Calculated properties

monoclinic Ba2Cu2HfTe5 in C2/m, monoclinic, neutral V_Cu defect / DFT (r2SCAN) / ΔM_tot per vacancy: 0.00 μ_B
tetragonal Hg4TeSe2S in I-42m, tetragonal, neutral V_Hg defect / r2SCAN+rVV10 / ΔM_tot per vacancy: 0.00 μ_B
Li2Ba2AgAsTe2 in P63mc, neutral Te vacancy / r2SCAN+rVV10 / ΔM_tot per vacancy: 0.96 μ_B
Ba11Bi4Te5 in Cc, neutral Te vacancy / r2SCAN+rVV10 / ΔM_tot per vacancy: 0.00 μ_B
Pt8Al in Cmmm, neutral Pt vacancy / DFT (r2SCAN) / ΔM_tot per vacancy: 0.00 μ_B
cassiterite (SnO2), neutral V_O defect / DFT (r2SCAN) / ΔM_tot per vacancy: 0.00 μ_B
trigonal Pt2Ge in P-3, trigonal, neutral V_Pt defect / DFT (r2SCAN) / ΔM_tot per vacancy: 0.00 μ_B
triclinic Li8Hf3TiN8 in P-1, triclinic, neutral V_N defect / DFT (r2SCAN) / ΔM_tot per vacancy: 1 μ_B
orthorhombic Na4Ag2MnCl8 in Pmmm, orthorhombic, neutral V_Ag defect / r2SCAN+rVV10 / ΔM_tot per vacancy: -0.31 μ_B
PtTi15O32 in P-4m2, neutral O vacancy / DFT (r2SCAN) / ΔM_tot per vacancy: 0.00 μ_B
orthorhombic PbB2O4 in Pbcn, orthorhombic, neutral V_O defect / DFT (r2SCAN) / ΔM_tot per vacancy: 0.00 μ_B
hexagonal Pa2CuAu3 in P6/mmm, hexagonal, neutral V_Cu defect / DFT (r2SCAN) / ΔM_tot per vacancy: 0.08 μ_B
tetragonal Hf3TaNi4InSn3 in P-42m, tetragonal, neutral V_Ni defect / DFT (r2SCAN) / ΔM_tot per vacancy: 0.00 μ_B
Fe2CoPt in P4/mmm, neutral Fe vacancy / DFT (r2SCAN) / ΔM_tot per vacancy: 3.21 μ_B
monoclinic Ba18BiV11O48 in Cm, monoclinic, neutral v_O defect / DFT (r2SCAN) / ΔM_tot per vacancy: 0.00 μ_B
rhombohedral MgTiGe3O9 in R-3, rhombohedral, neutral V_O defect / DFT (r2SCAN) / ΔM_tot per vacancy: 0.00 μ_B